Calculated properties

PtIn2Te5 (space group R-3m, #166) | HSE06+D3 | density ρ 8.39 g/cm³
InRhVO6 (space group Pc) | r²SCAN | density ρ 6.25 g/cm³ | ΔE vs. competing phases 74 meV/atom | atomization energy per atom 5.05 eV per atom | DOS(E_F) 0.11 per eV per atom
SrMnF6 (space group R-3, #148) | r²SCAN+U | density ρ 3.67 g/cm³ | ΔE vs. competing phases 30 meV/atom; vs measured: SrMnF6 (BaGeF6 type, R-3m): density = 4.43 g/cm³ (powder, X-ray density)
La3Rh2Pt (space group P6_3/mmc, #194) | r²SCAN | density ρ 8.90 g/cm³ | ΔE vs. competing phases 7 meV/atom | atomization energy per atom 5.68 eV per atom | DOS(E_F) 0.69 per eV per atom
Ca3Y2Sb4 (space group P2_1/c, #14) | r²SCAN | density ρ 4.82 g/cm³ | ΔE vs. competing phases 25 meV/atom | atomization energy per atom 4.03 eV per atom
TiVAs2 (space group P21/m), no spin | r²SCAN | density ρ 6.27 g/cm³ | atomization energy per atom 4.53 eV per atom | DOS(E_F) 0.966 per eV per atom
AlMoO3(PO4) (space group P2_1/c, #14) | r²SCAN+rVV10 | density ρ 3.39 g/cm³ | ΔE vs. competing phases 86 meV/atom | atomization energy per atom 5.81 eV per atom
In2SiSe5 (space group C222_1, #20) | r²SCAN+rVV10 | density ρ 4.87 g/cm³ | ΔE vs. competing phases 20 meV/atom | atomization energy per atom 3.54 eV per atom
SnCF8 (space group P-42m) | r²SCAN+rVV10 | density ρ 3.00 g/cm³ | ΔE vs. competing phases 51 meV/atom | atomization energy per atom 4.13 eV per atom
CuAl2O4 (space group I-4, #82) | r²SCAN+U | density ρ 3.61 g/cm³ | ΔE vs. competing phases 165 meV/atom; vs measured: CuAl2O4 (spinel, Fd-3m): density = 4.55 g/cm³ (X-ray density)
Cu2ZnAs2 (space group Cmcm) | r²SCAN+rVV10 | density ρ 6.75 g/cm³ | ΔE vs. competing phases 175 meV/atom | atomization energy per atom 3.16 eV per atom | DOS(E_F) 0.27 per eV per atom
Er(OH)Se (space group Pnma, #62) | r²SCAN+rVV10 | density ρ 6.89 g/cm³ | ΔE vs. competing phases -3 meV/atom
Y4TiSb5 (space group I4/m, #87) | r²SCAN+rVV10 | density ρ 5.98 g/cm³ | ΔE vs. competing phases 84 meV/atom | atomization energy per atom 4.78 eV per atom | DOS(E_F) 0.26 per eV per atom
Y2Cr2S5 (space group Pna2_1, #33) | r²SCAN+rVV10 | density ρ 4.10 g/cm³ | ΔE vs. competing phases 25 meV/atom | atomization energy per atom 5.23 eV per atom
Nb2S5 (space group R-3m, #166) | r²SCAN+rVV10 | density ρ 4.30 g/cm³ | ΔE vs. competing phases 212 meV/atom | atomization energy per atom 5.00 eV per atom | DOS(E_F) 0.60 per eV per atom
NbMnAuSnSi (space group P2_1/m, #11) | r²SCAN | density ρ 9.12 g/cm³ | ΔE vs. competing phases 187 meV/atom | atomization energy per atom 4.43 eV per atom | DOS(E_F) 0.45 per eV per atom